TASK run on interstitial hydrogen near the interface between amorphous La2O3 and the underlying amorphous SiO2, in amorphous La2O3, 1.6 Å away from interface 1, relaxed coordination 1 × La + 1 × O in charge state +1 and 3 × La in charge state -1 (remark: one site in one model; shallow levels aren't counted; its depth differs with its charge) finished: stable charge with the Fermi level at the VBM of amorphous La2O3 = 1 e, stable charge with the Fermi level at the CBM of amorphous La2O3 = -1 e